| Compound | Space group | Case | Theory | Remark | Result |
|---|---|---|---|---|---|
| ScN | Fm3̄m | decohesion between adjacent (100) planes, cleaved between atomic layers 2.25 Å apart, each surface terminated by both Sc and N | r²SCAN | - | traction (at a rigid opening of 1.4 Å) 8.44 GPa; traction (at a rigid opening of 1.9 Å) 4.10 GPa; traction (at a rigid opening of 2.6 Å) 1.54 GPa; traction (at a rigid opening of 3.6 Å) 0.43 GPa |
| SiC | P6₃mc | decohesion between adjacent (101̄0) planes, 6H polytype, a cut that shares one atomic plane's atoms between the two sides, with Si and C outermost on both sides | r²SCAN | this cut was chosen for its relaxed work, and a flat one may break fewer bonds | traction (at a rigid opening of 1.05 Å) 46.0 GPa; traction (at a rigid opening of 1.4 Å) 29.6 GPa; traction (at a rigid opening of 1.9 Å) 11.5 GPa; traction (at a rigid opening of 2.6 Å) 2.14 GPa; traction (at a rigid opening of 3.6 Å) 0.37 GPa |